DFT results

## Mn5Fe (P-62m, no. 189), under +3.38% shear between [11-20] and [1-100]
HSE results
DOS within ~0.2 eV of E_F: 0.797 states/eV per atom
E_strained − E_unstrained: 2.278 meV per atom
τ_shear: 2.858 GPa

## SrPtWO6 (P312)
r²SCAN results
lowest zone-center optical phonon frequency (negative if imaginary): 95.35 1/cm
mean high-frequency relative permittivity: 4.792
directionally averaged long-wavelength refractive index: 2.189
signed birefringence (n_ε − n_ω): -0.568